Calculations on a freestanding sheet of 1T-hafnium disulfide [P-3m1, no. 164] (2 ML) with PBE0@PBE yield a VBM depth below vacuum of 7.21 eV.